Simulation summary

According to r2SCAN meta-GGA, Fe6SbSr (space group P4/nmm) (remark: the magnetic order is undecided) has a magnetic moment per atom of 0.00 Bohr magnetons per atom. According to r2SCAN meta-GGA, Ti15FeC15N (space group R-3m) has an elastic shear modulus of 197 GPa and an elastic modulus of 471 GPa. According to r2SCAN+rVV10, F7LaRu (space group P2/c) has a density of 5.25 g/cm^3, a signed distance to the hull of all other phases (positive above) of 14 meV atom⁻¹ and a cohesive energy of 5.00 eV/atom. At the r2SCAN meta-GGA level, a (010)-oriented surface of Al2S4Zn (space group Cmc2_1) shows an ionisation energy of 5.30 eV. At the r2SCAN meta-GGA level, BaIrO4 (space group Pm) shows a magnetic moment per atom of 0.00 Bohr magnetons per atom. According to r2SCAN+U, Cr2InMo5O12 (space group R3) has a site magnetic moment (max.) of 2.46 μ_B, a J_s of 0.15 T and a magnetic energy difference ΔE = E_other − E_FM (lowest-energy other order) of -158.5 meV per magnetic atom. Experimentally, La2CuO4 (Cmce) has a density of 7.03 g/cm³ (single crystal, annealed in N2). At the r2SCAN meta-GGA level, La2CuO4 (space group Cmce) shows a density of 7.07 g/cm^3, a signed distance to the hull of all other phases (positive above) of 25 meV atom⁻¹ and a cohesive energy of 6.15 eV/atom. At the r2SCAN+rVV10 level, MoNb2O7 (space group P1) shows a volume of 11.7 Å3/atom. According to r2SCAN meta-GGA, a (0001)-oriented surface of B22Ir2Os3V9 (space group P-6m2) has a surface formation energy of 3.29 J/m2. According to r2SCAN+U, CoHf2O5 (space group Cc) has a magnetic moment per atom of 0.00 Bohr magnetons per atom. Experimentally, N4Zr3 (cubic (c-N4Zr3), I-43d) has a density of 7.15 g/cm³. At the r2SCAN meta-GGA level, o-N4Zr3 shows a density of 6.39 g/cm^3 and a cohesive energy of 6.94 eV/atom. According to r2SCAN+rVV10, CGe (space group R-3m) has an E_form of 0.48 eV/atom. According to r2SCAN+rVV10, AgRuS3 (space group Pnma) has an E_form of -0.12 eV/atom. According to r2SCAN meta-GGA, Ca9H29Ni24 (space group Cmmm) has a density of 5.23 g/cm^3, a signed distance to the hull of all other phases (positive above) of 31 meV atom⁻¹ and a cohesive energy of 3.54 eV/atom. At the r2SCAN meta-GGA level, Ba2AlOsO6 (space group Fm-3m) shows a magnetic moment per atom of 0.00 Bohr magnetons per atom. Measurements on AsFe (Pnma) find an ordered moment of 0.51 μB (MnP type, for Fe, double-helix order). According to r2SCAN+rVV10, MnP-type AsFe (space group Pnma) has a site magnetic moment (max.) of 1.95 μ_B, a J_s of 0.00 T, a magnitude of the spin polarisation of the Fermi-level density of states of 0.00 % and a magnetic energy difference ΔE = E_other − E_FM (lowest-energy other order) of -151.7 meV per magnetic atom.